Simulation summary

formula, method, energy change in the hop [eV], migration barrier [eV]
"O hopping along CH2(for O)-Si⁴⁺-SiH2(for O) at a Si(001)/SiO2 interface, model B (around 30: Si-O-Si 153° and 157°) at -1.5% strain with charge +1", PET-MAD (a learned potential), -1.86, 1.80
"phosphorus diffusion along the Si³⁺–O–Si⁴⁺ bridge (no. 40, bond angle 159°) in SiO₂/Si(111) interface model A", PET-MAD (a learned potential), 0.344, 1.33
"Zn migration along the O–Si⁴⁺–O path in a-SiO₂ containing an oxygen vacancy (around site 9, Si–O–Si angles 118° and 126°)", PET-MAD (a learned potential), 0.664, 1.56
"S hopping along O-Si⁴⁺-O at a Si(001)/SiO2 interface, model B (around 21: Si-O-Si 150° and 141°) at +6.0% strain", PET-MAD (a learned potential), -0.539, 1.50
"beryllium diffusion via Si⁰–Si²⁺–O at the +4.0% strained Si(001)/SiO₂ interface (model A, entry 20, d(Si–Si) = 2.36 Å, ∠Si–O–Si = 139°) for charge q = +1", HSE06, -0.704, 1.33
"O migration along the O–Si⁴⁺–O path in amorphous SiO₂ containing an oxygen vacancy (around site 113, Si–O–Si angles 148° and 147°)", "r2SCAN (VASP, relaxed)", -0.393, 1.41
"C migration along O-Si⁴⁺-O in a-SiO₂ under +0.2% strain (model A, around site 60, Si-O-Si angles 133° and 140°)", PET-MAD (a learned potential), 0.224, 2.38
"O hopping along CH2(for O)-Si⁴⁺-CH2(for O) at a Si(001)/SiO2 interface, model A (around 21: Si-O-Si 144° and 139°)", PET-MAD (a learned potential), 0.461, 2.67